Calculated properties

## clean GaAs(110) surface, reaction SiH4(g) → SiH3* + H* (dissociative adsorption; SiH3 goes to the As atom and H to the Ga atom) at two top atoms that surface each other across a trough (bare Ga and bare As), 1.35 nm² cell
r2SCAN+rVV10 results
d(Si–As) at the TS (bond formed): 2.45 Å
d(H–Ga) at the TS (bond formed): 1.64 Å
TS bond length of the Si–H bond that is cleaved: 2.02 Å
lower bound on the imaginary vibrational wavenumber of the transition state: 125 1/cm